{"formula": "monoclinic hafnium oxide", "case": "W-for-Hf substitution complexed with the O vacancy, charge 0, spin 1, on the O site with 4 Hf at a mean 2.20 Å, about C1 symmetry, nucleus: Hf with 7 O at 2.04 to 2.25 Å, 3.4 Å from the atom with the most spin", "xc": "PBEsol on HSE06 geometries", "integrated spin magnetization in the atom's Voronoi volume [electrons]": 0.012}
{"formula": "3C-silicon carbide", "sg": "F-43m", "case": "Co-for-Si substitution, 3C polytype, charge -1, spin 2, about D2d symmetry, nucleus: Si with 4 C at 1.88 to 1.89 Å, 6.16 Å from the atom with the most spin, mean of 4 alike", "xc": "DD-PBE0 on HSE06 geometries", "integrated spin magnetization in the atom's Voronoi volume [electrons]": 0.002}